Compound  System  Functional  Remark  out-of-plane electric field in the film (negative when opposite to the polarization) [MV/cm]
short-circuited oxide capacitor of tetragonal PbTiO₃ (001) (P4mm) on SrRuO₃(001) and under SrMoO₃(001), both electrodes with SrO termination  17 cation planes thick, ending in TiO2, cubic perovskite SrRuO3 and cubic perovskite SrMoO3 strained to fit the film, abrupt single-domain model, polarized away from the top interface, reached by spontaneous reversal from the opposite polarity  RPBE on r2SCAN+rVV10 geometries  not checked against measurements; carriers spilled into the film in r2SCAN+rVV10, so barriers and fields reflect a pinned band edge, not the interface  -2.9